Formula & Space group & Case & Functional & P-wave modulus perpendicular to the plane [GPa] \\
\hline
hexagonal AlN & P6$_3$mc, No. 186 & cleavage along the (11$\bar{2}$2) plane, wurtzite, interlocking corrugated cut (0.31 Å interlock), Al termination facing N termination & DFT (r2SCAN) & 387 \\